Task: estimate the SevenNet-l3i5 (machine-learned potential) result for trigonal Ba₃SrNb₂O₉ (No. 164).
Answer: polycrystalline shear modulus in the Voigt-Reuss-Hill approximation 49.43 GPa, VRH Young's modulus 125.3 GPa, C11 176.1 GPa, C12 62.56 GPa, C13 59.29 GPa and C33 114.0 GPa